crystal  space group  system  method  result
rhombohedral Al<sub>2</sub>CS  R3m  (11-20) slab, 5.1 Å film  DFT-PBEsol  average nearest-neighbor distance 1.999 Å; slab thickness between the outermost nuclei 3.813 Å; minimum atomic pair distance r<sub>min</sub> 1.854 Å
theta-Al<sub>2</sub>O<sub>3</sub>  -  (100) slab, 5.7 Å film  DFT-PBEsol  average nearest-neighbor distance 1.789 Å; slab thickness between the outermost nuclei 3.904 Å; minimum atomic pair distance r<sub>min</sub> 1.770 Å
monoclinic ordered Zr<sub>0.5</sub>Ti<sub>0.5</sub>Si  P2<sub>1</sub>/m  (010) slab, 5.5 Å film  DFT-PBEsol  average nearest-neighbor distance 2.488 Å; slab thickness between the outermost nuclei 3.897 Å; minimum atomic pair distance r<sub>min</sub> 2.373 Å
Fe2Ni  Immm  (010) surface, 6.8 Å film  DFT-PBEsol  average nearest-neighbor distance 2.428 Å; slab thickness between the outermost nuclei 5.022 Å; minimum atomic pair distance r<sub>min</sub> 2.417 Å
orthorhombic WSSe  Imm2  2D sheet, 1 layer  PBE+D3(BJ)  average nearest-neighbor distance 2.451 Å; z<sub>max</sub> − z<sub>min</sub> of the atomic positions 3.410 Å; a-axis lattice constant 3.222 Å; unit-cell parameter b 5.573 Å
hcp Ru  -  (10-10) slab, 7.1 Å film  DFT-PBE  average nearest-neighbor distance 2.624 Å; slab thickness between the outermost nuclei 5.240 Å; minimum atomic pair distance r<sub>min</sub> 2.621 Å
WMoTeS3  -  sheet  DFT-PBE  average nearest-neighbor distance 2.479 Å; z<sub>max</sub> − z<sub>min</sub> of the atomic positions 3.501 Å; a-axis lattice constant 3.229 Å; unit-cell parameter b 5.976 Å; Te–neighbour distance averaged over the 3 closest atoms 2.851 Å; S–neighbour distance averaged over the 3 closest atoms 2.438 Å
monoclinic Zr<sub>2</sub>HfN<sub>3</sub>  C2/m  (010) slab, 9.6 Å film  DFT-PBEsol  average nearest-neighbor distance 2.184 Å; slab thickness between the outermost nuclei 7.870 Å; minimum atomic pair distance r<sub>min</sub> 2.116 Å
ε-FeSi-type NiSi  -  (001) slab, 6.7 Å film  DFT-PBEsol  average nearest-neighbor distance 2.299 Å; slab thickness between the outermost nuclei 5.302 Å; minimum atomic pair distance r<sub>min</sub> 2.268 Å
rhombohedral MoNaSO  R3m  (11-20) slab, 7.6 Å film  DFT-PBEsol  average nearest-neighbor distance 2.133 Å; slab thickness between the outermost nuclei 7.750 Å; minimum atomic pair distance r<sub>min</sub> 1.923 Å
rhombohedral IrPd  R-3m  (10-11) slab, 4.7 Å film  DFT-PBEsol  average nearest-neighbor distance 2.608 Å; slab thickness between the outermost nuclei 3.806 Å; minimum atomic pair distance r<sub>min</sub> 2.566 Å
trigonal GeSSe  P3m1  2D sheet, 1 layer  PBE+D3(BJ)  average nearest-neighbor distance 2.477 Å; z<sub>max</sub> − z<sub>min</sub> of the atomic positions 2.911 Å; a-axis lattice constant 3.502 Å
Cd5S3SeTe  R3m  (11-20) surface, 6.4 Å film  DFT-PBEsol  average nearest-neighbor distance 2.532 Å; slab thickness between the outermost nuclei 5.149 Å; minimum atomic pair distance r<sub>min</sub> 2.454 Å
Rh3Si2  -  (0001) film, about 10 Å thick, with Ni for the outermost Rh  DFT-PBEsol  average nearest-neighbor distance 2.347 Å; z<sub>max</sub> − z<sub>min</sub> of the atomic positions 7.593 Å; nearest-neighbor distance between a substituted site and the rest of the film 2.300 Å
MoSe<sub>2</sub>  -  2D sheet  DFT-PBEsol  average nearest-neighbor distance 2.525 Å; z<sub>max</sub> − z<sub>min</sub> of the atomic positions 3.727 Å; a-axis lattice constant 3.229 Å; unit-cell parameter b 5.897 Å; Se–neighbour distance averaged over the 3 closest atoms 2.551 Å
CaN2  I4/mmm  (100) surface, 5.3 Å film  DFT-r2SCAN  average nearest-neighbor distance 1.628 Å; slab thickness between the outermost nuclei 3.834 Å; minimum atomic pair distance r<sub>min</sub> 1.192 Å
YSc5N6  C2/m  (100) surface, 4.8 Å film  DFT (LDA)  average nearest-neighbor distance 2.066 Å; slab thickness between the outermost nuclei 3.197 Å; minimum atomic pair distance r<sub>min</sub> 1.998 Å
monoclinic ordered CuIn<sub>0.5</sub>Al<sub>0.5</sub>O<sub>2</sub>  C2/m  (010) slab, 6.1 Å film  DFT-PBEsol  average nearest-neighbor distance 1.857 Å; slab thickness between the outermost nuclei 4.739 Å; minimum atomic pair distance r<sub>min</sub> 1.765 Å
trigonal Si<sub>2</sub>CGe  P3m1  (11-20) slab, 6.8 Å film  DFT-PBEsol  average nearest-neighbor distance 1.990 Å; slab thickness between the outermost nuclei 6.759 Å; minimum atomic pair distance r<sub>min</sub> 1.820 Å
monoclinic NiCoSi<sub>2</sub>  P2<sub>1</sub>  (001) slab, 8.8 Å film  DFT-PBEsol  average nearest-neighbor distance 2.289 Å; slab thickness between the outermost nuclei 7.359 Å; minimum atomic pair distance r<sub>min</sub> 2.262 Å
rhombohedral CuTa  R-3m  (10-10) slab, 5.6 Å film  DFT-PBEsol  average nearest-neighbor distance 2.642 Å; slab thickness between the outermost nuclei 4.477 Å; minimum atomic pair distance r<sub>min</sub> 2.534 Å
hexagonal Zr<sub>2</sub>N<sub>2</sub>S  P6<sub>3</sub>/mmc  (11-20) slab, 7.1 Å film  DFT (LDA)  average nearest-neighbor distance 2.164 Å; slab thickness between the outermost nuclei 6.697 Å; minimum atomic pair distance r<sub>min</sub> 2.036 Å
RhPd2  P-3m1  (0001) surface, 20.2 Å film  DFT-PBE  average nearest-neighbor distance 2.737 Å; slab thickness between the outermost nuclei 17.95 Å; minimum atomic pair distance r<sub>min</sub> 2.729 Å
tetragonal NiFe<sub>4</sub>  I4/m  (110) slab, 8.9 Å film  DFT-PBEsol  average nearest-neighbor distance 2.400 Å; slab thickness between the outermost nuclei 7.804 Å; minimum atomic pair distance r<sub>min</sub> 2.385 Å